DFT results

We ran PBEsol on Tl2Hg3S4 (C2/c) and found that its E_f is -0.23 eV per atom.
We ran r2SCAN+rVV10 on Tl2AgTaTe4 (I-42m) and found that its E_f is -0.30 eV per atom.